Computed values

Sn₄AuSb₂(100) [C2/m, #12], thickness t = 17.8 Å
functional: PBEsol
calculated band gap: 0.0 eV

InNb₅(110) [P4/mmm, #123], thickness t = 7.2 Å
functional: r2SCAN+rVV10
calculated band gap: 0.0 eV

Ga₆ScY₂(10-10) [P6/mmm, #191], thickness t = 6.3 Å
functional: HISS
calculated band gap: 0.0 eV

HfBa₂Se₄(100) [I4/mmm, #139], thickness t = 12.8 Å
functional: HISS
calculated band gap: 1.7 eV

TiRh5Zn2 [I4/mmm], (100) surface, 7.8 Å film
functional: HSE12
calculated band gap: 0.0 eV

Al₂CuAg₂(010) [Imm2, #44], thickness t = 3.8 Å
functional: HSE06
calculated band gap: 0.0 eV

Rh₃ScY₂(101) [P4/mmm, #123], thickness t = 9.4 Å
functional: PBEsol
calculated band gap: 0.0 eV

W₅Nb₂(0001) [R-3m, #166], thickness t = 12.9 Å
functional: PBEsol
calculated band gap: 0.0 eV